Calculations on CHCH2CHC/Ru(0001) with rev-vdW-DF2 yield a shortest bond from adsorbate C to surface Ru of 1.98 Å, a shortest bond from adsorbate H to surface Ru of 1.97 Å, a longest C-C bond length within the adsorbate of 1.54 Å and a longest C-H bond length within the adsorbate of 1.17 Å.